{"compound": "Al(CH3)3 adsorbed on Mo(110) already carrying 5.3 Cl adatoms per square nanometre", "system": "simulation cell of 1.12 nm² in the surface plane", "method": "rev-vdW-DF2", "remark": "an adsorbed state may be short-lived", "work function change on adsorption [eV]": -0.39, "highest harmonic wavenumber of the adsorbate [cm-1]": 3009}